Simulation summary

## monoclinic (P21/c) ZrO2 with La on 6.25% of the cation sites and compensating vacancies on 1.56% of the O sites, clamped to the polar phase's (001) plane at +2% biaxial strain, in its own lowest orientation, one quasi-random Zr30La2O63 cell
DFT (PBEsol) results
remark: not checked against measurements
total energy relative to the ferroelectric orthorhombic (Pca2_1) film: -52.0 meV per formula unit

## polar orthorhombic (Pca21) HfO2 with La on 6.25% of the cation sites and compensating vacancies on 1.56% of the O sites, clamped to the polar phase's (001) plane at -1% biaxial strain, in its own lowest orientation, one quasi-random Hf30La2O63 cell
DFT-LDA results
remark: not checked against measurements
total energy relative to the ferroelectric orthorhombic (Pca2_1) film: 0.0 meV per formula unit

## non-polar orthorhombic (Pbcn) HfO2 with Gd on 6.25% of the cation sites and compensating vacancies on 1.56% of the O sites, clamped to the polar phase's (111) plane at +3% biaxial strain, in its own lowest orientation, one quasi-random Hf30Gd2O63 cell
r2SCAN+rVV10 results
remark: not checked against measurements
total energy relative to the ferroelectric orthorhombic (Pca2_1) film: 44.0 meV per formula unit

## antipolar Pbca-Hf0.5Zr0.5O2 with 3.12% of the host cations replaced by strontium and 1.56% of the oxygen sites left vacant to compensate, clamped to the polar phase's (111) plane at +1% biaxial strain, in its own lowest orientation, one quasi-random Zr16Hf15SrO63 cell
r2SCAN+rVV10 results
remark: not checked against measurements
total energy relative to the ferroelectric orthorhombic (Pca2_1) film: -10.7 meV per formula unit